Calculated properties

When a substitutional calcium impurity at the titanium site (Ca_Ti) in cubic SrTiO3 (on 1 of 8 sublattice sites) is calculated with r²SCAN, the total spin magnetic moment of the cell is 2 μB and the largest atomic spin magnetic moment is 0.131 μB.
When ordered Cu2HgGeTe3.5S0.5 in P1 is calculated with SG4 (remark: doubtful: it includes the strain energy of another functional's geometry), the ΔEf is -0.07 eV atom⁻¹.
When the (110) surface of Sr4Mg5La in P4/mmm (11.5 Å film) is calculated with vdW-DF (remark: doubtful: it includes the strain energy of another functional's geometry), the specific surface energy is 0.69 J m-2.
When Ca2YAg in P4mm is calculated with r²SCAN, the DOS near EF (about ±0.4 eV) is 0.988 states/eV per atom.
We ran r²SCAN+SOC on Ta8CuN9 in R3m (middle pair) and found that its DOS near EF (about ±0.4 eV) is 0.257 states/eV per atom and its E_int of the pair (< 0 for attraction) is 0.375 eV.
We ran MS-PBEl on the (110) surface of Ni3AsS in Pmc21 (9.5-Å-thick slab) and found that its DOS near EF (about ±0.2 eV) is 0.718 states/eV per atom.
When a substitutional carbon impurity at the oxygen site (C_O) in MgY3O in C2/m (on 1 of 7 sublattice sites) is calculated with GGA-PBEsol, the DOS near EF (about ±0.4 eV) is 0.785 states/eV per atom.
When the (110) surface of Ba5Sr4Mg in P4/mmm (12.3-Å-thick slab) is calculated with HISS (remark: doubtful), the DOS near EF (about ±0.2 eV) is 1.141 states/eV per atom.